Simulation summary

We ran DD-PBE0 on HSE06 geometries on Zn on Si's site next to interstitial Li in diamond cubic Si in Fd-3m (charge 0, spin 1/2, about C1 symmetry, nucleus: Si with 4 Si at 2.36 to 2.37 Å, 3.82 Å from the atom with the most spin) (remark: probably depends on the cell's size; the isotropic part lacks core polarization) and found that its isotropic HFCC of ²⁹Si is -8.26 MHz and its axial component b of the ²⁹Si hyperfine tensor (A∥ = a + 2b) is -4.27 MHz.

We ran RPBE//r²SCAN+rVV10 on the removal of one surface atom as ZrO2(g) on initially clean (100) surface of ZrN after 9.5 N per nm² have each been replaced by 2 O (0.84 nm² cell) (remark: not checked against measurements; a rebuilt layer, which a real surface needn't reach; an upper bound; the slab may be too thin) and found that its energy of removal at the most favourable site found, using surface ligands where any are needed is 7.14 eV.